compound	space group	case	theory	remark	result
monoclinic Al1 B2 H3 O14 Zn8	C2	-	r²SCANh	-	net magnetic moment 0.00 μB/atom
(11-1)-oriented monoclinic Ca15 Ge16 O48 Sn1 surface	Cm	-	r²SCAN	perhaps lowered by a distortion	surface energy 1.27 J/m2
monoclinic Be2 La2 O5	C2/c	-	GGA-PBEsol	-	bulk modulus 152 GPa
rhombohedral Hg1 Mg4 S5	R3m	-	r²SCAN+rVV10	-	binding energy of a hydrogen-like donor 68.4 meV; orbital radius of a hydrogen-like donor 13.1 Å; static permittivity that screens a point charge 8.1
(001)-oriented orthorhombic Ag1 Fe4 surface	Fmmm	-	r²SCAN	-	surface energy 1.25 J/m2
Ti2Nb3Mo4	I4/mmm	(107) surface	r²SCAN	-	surface energy 2.51 J/m2
ScB4	P4/mbm	(001) surface	DFT-LDA	-	surface energy 2.24 J/m2
hexagonal Ba4 Ir2 O9	P-62m	-	r²SCAN	-	formation energy -2.07 eV/atom
(010)-oriented monoclinic Ba2 F4 O3 W1 surface	Cc	-	r²SCAN+rVV10	-	surface energy 0.64 J/m2
tetragonal C4 Y3	P4/mnc	-	r²SCAN	-	bulk modulus 120 GPa
trigonal Cu8 Li3 Y1	P3m1	-	r²SCAN	-	net magnetic moment 0.00 μB/atom
cubic Pd2 Sb1 Sc1	Fm-3m	-	r²SCAN	-	net magnetic moment 0.00 μB/atom
monoclinic N24 Si17 V1	Pm	-	r²SCAN	the magnetic order is undecided	net magnetic moment 0.02 μB/atom
orthorhombic Co6 Fe1 Mn5	Cmmm	-	r²SCAN	-	shear modulus 115 GPa; Young's modulus 291 GPa
(12-32)-oriented rhombohedral Co15 Ti2 Y2 surface	R-3m	-	r²SCAN	-	surface energy 2.22 J/m2
tetragonal Au1 Se2 Sn3	P4/nmm	-	r²SCAN	-	formation energy -0.19 eV/atom
monoclinic Cu2 Hf1 K2 Se4	C2/m	-	r²SCAN	-	energy of the cheapest swap of two unlike atoms 1.55 eV
(10-1)-oriented monoclinic Br48 Lu1 Sb15 surface	Cm	-	r²SCAN+rVV10	-	surface energy 0.18 J/m2
monoclinic Cs1 Mo2 S3 Tc1	P2_1/m	-	r²SCAN	-	formation energy -0.89 eV/atom
orthorhombic Ga3 Ir1 Y4	Pmm2	-	r²SCAN	-	net magnetic moment 0.00 μB/atom
Al2GeO5	Pnnm	-	DD-r²SCANH with spin-orbit coupling	-	calculated band gap 7.82 eV
PrAsO3	P21/m	-	r²SCAN	-	volume 13.8 Å³/atom
monoclinic C2 Nb2 Ti1	C2/c	-	GGA-PBEsol	-	volume 12.6 Å³/atom
(105)-oriented tetragonal Hf2 Rh1 Ta2 surface	I4/mmm	-	r²SCAN	-	work function 4.49 eV